First-principles data

Compound, Symmetry, Theory, Remark, Energy of mixing from Ni3Al and Co3Al in the Pm-3m structure [meV/atom]
AlNiCo2, "P4/mmm, no. 123", optB88-vdW, doubtful: it includes the strain energy of another functional's geometry, 4.807